Calculated properties

When an N dangling bond (backed by two Si and one Ga) near the interface of Si3N4 on the polar faces of GaN (1.4 Å into the amorphous Si3N4 from interface 1, the Ga face, (0001), of GaN against Si3N4) is calculated with HSE06 (remark: one site in one model; shallow levels aren't counted; the carrier is trapped on other atoms nearby), the thermodynamically stable charge state for EF at the GaN valence band maximum is 0.00 e and the stable charge state at the CBM of GaN is -1 e.